Calculated properties

- tetragonal ScPt5Si (P4/mmm, No. 123): r2SCAN total magnetic moment per atom 0.00 Bohr magnetons per atom
- orthorhombic NaHgZn2InTe5 (P212121, No. 19): r2SCAN+rVV10 total magnetic moment per atom 0.00 Bohr magnetons per atom
- orthorhombic CrV2O5 (Cmcm, No. 63): r2SCAN total magnetic moment per atom 0.75 Bohr magnetons per atom
- monoclinic Na12Cd6Te11 (Cm, No. 8): r2SCAN+rVV10 total magnetic moment per atom 0.00 Bohr magnetons per atom
- cubic Si3As2H6 (I213, No. 199): r2SCAN total magnetic moment per atom 0.00 Bohr magnetons per atom
- orthorhombic SrAl3 (Cmcm, No. 63): r2SCAN total magnetic moment per atom 0.00 Bohr magnetons per atom
- tetragonal Hf2MnCd2 (I4/mmm, No. 139): r2SCAN total magnetic moment per atom 0.00 Bohr magnetons per atom
- monoclinic Ta4GaSiB4 (P2/c, No. 13): r2SCAN total magnetic moment per atom 0.00 Bohr magnetons per atom
- orthorhombic BaZrSeS2 (Pnma, No. 62): r2SCAN+rVV10 total magnetic moment per atom 0.00 Bohr magnetons per atom
- orthorhombic MgHgAs4 (F222, No. 22): r2SCAN total magnetic moment per atom 0.00 Bohr magnetons per atom
- BaMoS4 (C2/m): vdW-DF3-opt2 total magnetic moment per atom 0.00 Bohr magnetons per atom
- hexagonal TiTa2ZnC2 (P63/mmc, No. 194): r2SCAN total magnetic moment per atom 0.00 Bohr magnetons per atom
- tetragonal CuNiO2 (I41/amd, No. 141): r2SCAN+U total magnetic moment per atom 0.00 Bohr magnetons per atom
- rhombohedral TiVO3 (R-3, No. 148): r2SCAN+U total magnetic moment per atom 0.00 Bohr magnetons per atom
- orthorhombic SrBe4O5 (Pmn21, No. 31): r2SCAN total magnetic moment per atom 0.00 Bohr magnetons per atom
- triclinic TlSrPb2SnV3O12 (P-1, No. 2): r2SCAN total magnetic moment per atom 0.00 Bohr magnetons per atom
- orthorhombic Ba2CdAs2 (Pmmn, No. 59): r2SCAN total magnetic moment per atom 0.00 Bohr magnetons per atom
- orthorhombic PbMg39O40 (Fmmm, No. 69): r2SCAN total magnetic moment per atom 0.00 Bohr magnetons per atom
- tetragonal Ni5TlGa2 (I4/mmm, No. 139): r2SCAN total magnetic moment per atom 0.00 Bohr magnetons per atom
- monoclinic Sc10Pt4Cu3Ag3Sn6Sb4 (P2, No. 3): r2SCAN total magnetic moment per atom 0.00 Bohr magnetons per atom
- LaCo4B (P6/mmm): r2SCAN total magnetic moment per atom 0.71 Bohr magnetons per atom [measured: saturation moment per atom 0.533 μB (CeCo4B type)]
- trigonal Cs2Sr7 (P-3m1, No. 164): r2SCAN+rVV10 total magnetic moment per atom 0.08 Bohr magnetons per atom
- monoclinic IrSnGe (C2/m, No. 12): r2SCAN total magnetic moment per atom 0.00 Bohr magnetons per atom
- RuSi31 (I-43m): r2SCAN total magnetic moment per atom 0.00 Bohr magnetons per atom
- hexagonal Li8Ti12B32F (P-6m2, No. 187): r2SCAN total magnetic moment per atom 0.00 Bohr magnetons per atom
- monoclinic KPtGa2 (P21/c, No. 14): r2SCAN+rVV10 total magnetic moment per atom 0.00 Bohr magnetons per atom
- monoclinic Cs4Ni2Te5S (Pm, No. 6): r2SCAN+rVV10 total magnetic moment per atom 0.00 Bohr magnetons per atom
- orthorhombic NaGaO2 (Pnma, No. 62): r2SCAN+rVV10 total magnetic moment per atom 0.00 Bohr magnetons per atom
- K2AgP (Cmcm): r2SCAN+rVV10 total magnetic moment per atom 0.00 Bohr magnetons per atom
- Ni7CuGe4 (Pm): r2SCAN total magnetic moment per atom 0.00 Bohr magnetons per atom
- monoclinic Y7Cr8O24 (Cm, No. 8): r2SCAN (remark: the magnetic order is undecided) total magnetic moment per atom 0.23 Bohr magnetons per atom
- orthorhombic KAgPaAsSe2 (Cmcm, No. 63): r2SCAN total magnetic moment per atom 0.00 Bohr magnetons per atom